DFT results

At the Boltzmann equation in r²SCAN+U level, sigma-Ni2P2O7 (space group P21/c) (temperature: 500) (remark: without scattering by spins) shows a r2SCAN+U BTE lattice thermal conductivity κ_lat at 500 K, averaged over x, y and z of 2.27 W/(m·K), a lattice thermal conductivity along the least conductive direction at 500 K (BTE, r2SCAN+U) of 2.11 W/(m·K) and a κ_lat anisotropy ratio (max/min) at 500 K from BTE calculations using r2SCAN with a Hubbard U correction of 1.17.